Mn_Si in 3C-carborundum in F4̄3m (3C polytype, charge -2, spin 5/2, about Td symmetry) was studied in r²SCAN on HSE06 geometries, where its total spin population on the C atoms equals 0.43 electrons, its total spin population on the Mn atoms equals 3.97 electrons and its total spin population on the Si atoms equals 0.60 electrons.